First-principles data

## Hf4AlGeC2 (P-6m2)
r2SCAN meta-GGA results
magnitude of the Ge quadrupole coupling constant: 98.9 MHz
highest nuclear quadrupole resonance frequency of germanium: 16.5 MHz
electric field gradient (EFG) V_zz at carbon nuclei: 0.23 ×10²¹ V/m²
asymmetry parameter η of the C EFG tensor: 0.00

## L12 MnNi₃ (Pm-3m)
r2SCAN meta-GGA results
net magnetic moment μ: 1.4 μB per atom
measured: saturation moment per atom 1.015 μB (ordered, annealed 3 weeks at 470 C, extrapolated to infinite field and 0 K, specific magnetization)

## LaNpO₂S (P3m1)
r2SCAN meta-GGA results
valence band effective density of states N_v at 300 K: 1.2e+21 cm^-3
energy offset ΔE to the next same-spin valence band: 0.00 eV
depth of the opposite-spin valence-band top below the VBM: 2.38 eV

## TaSBr (F-43m)
r2SCAN meta-GGA results
electric field gradient (EFG) V_zz at tantalum nuclei: 12.4 ×10²¹ V/m²
asymmetry parameter η of the Ta EFG tensor: 0.00
magnitude of the Ta quadrupole coupling constant: 947 MHz
highest nuclear quadrupole resonance frequency of tantalum: 203 MHz
electric field gradient (EFG) V_zz at sulfur nuclei: -1.14 ×10²¹ V/m²
asymmetry parameter η of the S EFG tensor: 0.02